{"compound": "Al2BeCSi", "space_group": "P3m1", "system": "at 3 GPa", "method": "r2SCAN", "length of lattice vector a [Å]": 3.551, "lattice parameter c [Å]": 6.485, "volumetric mass density [g/cm³]": 2.417, "mean nearest-neighbor separation [Å]": 2.006}
{"compound": "rhombohedral perovskite lanthanum aluminum oxide", "method": "LDA", "remark": "doubtful: it includes the strain energy of another functional's geometry", "energy difference ΔE with respect to the Cmcm phase [meV atom⁻¹]": -109.5}
{"compound": "HfZrNb2O8", "space_group": "C222", "method": "PBEsol", "volumetric mass density [g/cm³]": 5.989, "mean nearest-neighbor separation [Å]": 2.041, "length of lattice vector a [Å]": 5.644, "b-axis lattice constant [Å]": 10.15, "lattice parameter c [Å]": 5.647, "Nb-site bond length averaged over the 6 nearest neighbours [Å]": 2.042}
{"compound": "fcc metallic lead", "system": "at 2 GPa", "expt.": "Pb (fcc (A1), Fm-3m) at ambient pressure: a = 4.95 Å (293 K, 99.99% purity, X-ray diffraction); Pb (fcc, Fm-3m) at ambient pressure: density 11.342 g/cm³ (293 K)", "method": "PBEsol", "length of lattice vector a [Å]": 4.873, "volumetric mass density [g/cm³]": 11.89, "mean nearest-neighbor separation [Å]": 3.446, "minimum first-shell distance around Pb [Å]": 3.446, "longest Pb–X distance (X = first-shell neighbor) [Å]": 3.446, "dilatation ΔV/V [%]": -3.733}
{"compound": "zinc(II) sulfide (ZnS)", "system": "two-dimensional crystal", "method": "LAK", "ionization potential (IP) [eV]": 6.3}
{"compound": "AsAuISb", "space_group": "R3m", "method": "PBEsol", "length of lattice vector a [Å]": 3.941, "lattice parameter c [Å]": 23.39, "volumetric mass density [g/cm³]": 8.243, "mean nearest-neighbor separation [Å]": 2.824}
{"compound": "TaNbW2S8", "space_group": "P1", "system": "-2% biaxial strain in the (100) plane", "method": "r2SCAN+D3(BJ)", "longest Ta–X distance (X = first-shell neighbor) [Å]": 2.446, "relative change in the (100) interplanar spacing [%]": 0.462}
{"compound": "Na2NiO4V", "space_group": "C2/m", "method": "SevenNet-0 (machine-learned potential)", "remark": "without LO-TO splitting", "ω_max(Γ) [1/cm]": 576}
{"compound": "FePI", "space_group": "Pmn21", "method": "PBEsol+U", "frequency of the lowest Γ-point optical mode (negative values denote imaginary frequencies) [1/cm]": 118.0}
{"compound": "ordered W0.5Mo0.5S2", "space_group": "P-3m1", "system": "-3% biaxial (0001) strain at constant perpendicular cell length", "method": "CHGNet 0.3.0+D3(BJ) (machine-learned potential)", "E_strain [meV atom⁻¹]": 26.22, "average in-plane normal stress (+ tensile, − compressive) [GPa]": -7.955}
{"compound": "ordered Cd0.75Zn0.25Se", "space_group": "Pmc21", "method": "r2SCAN", "relative energy E_rel (reference: P21 ordering) [meV atom⁻¹]": -1.215}
{"compound": "C3Ti4", "space_group": "R-3m", "system": "lattice fixed to that of Al4C3", "method": "RPBE", "DOS near E_F (about ±0.2 eV) [states/eV per atom]": 0.715}